PET-MAD-S 1.6 (machine-learned potential) predicts that Cd on the Cu site in Pt2CuS4 in #10 (substitution level 1/4) has a substitutional energy of -0.40 eV.
HSE06 predicts that Ge substituting for As (site 1 of 2) in Ga5As3Se3 in Pmm2 (1 in 12) (remark: doubtful: it includes the strain energy of another functional's geometry) has a substitutional energy of 1.73 eV.
SOGGA predicts that Sn on the Ga site in Sc2ZnGa in #123 (substitution level 1/8) (remark: doubtful: it includes the strain energy of another functional's geometry) has a substitutional energy of 0.00 eV.
PBEsol predicts that In on the Si site in ThSiSe in #139 (substitution level 1/10) (remark: doubtful) has a substitutional energy of 0.63 eV.